Calculated properties

DFT-r2SCAN run on orthorhombic ZrRuAl (space group Pnma) finished: volume-specific absorption cross-section σ_abs/V of a small sphere in H₂O (400–700 nm) = 12 μm²/μm³, volume-specific absorption cross-section σ_abs/V of a small sphere in H₂O (700–1350 nm) = 4.2 μm²/μm³
DFT-r2SCAN run on Sc3Zr3MnTe2 (space group P-62m) finished: Sc 3d PDOS per atom integrated over occupied states = 2.0, DOS-weighted average of E − EF over occupied Sc 3d states = -1.38 eV, Zr 4d PDOS per atom integrated over occupied states = 3.3, DOS-weighted average of E − EF over occupied Zr 4d states = -1.73 eV, Mn 3d PDOS per atom integrated over occupied states = 5.7, DOS-weighted average of E − EF over occupied Mn 3d states = -2.65 eV
DFT-r2SCAN run on Ti6CO3N2 (space group C2/m) finished: heat of formation = -2.21 eV per atom
DFT-r2SCAN run on monoclinic CuMg2V2O8 (space group P2_1/c) finished: calculated direct band gap deformation potential ∂Eg,dir/∂ln V = 2.83 eV, slope of ln(magnetic moment) vs. ln(volume) = 0.06, bulk modulus (K) = 114 GPa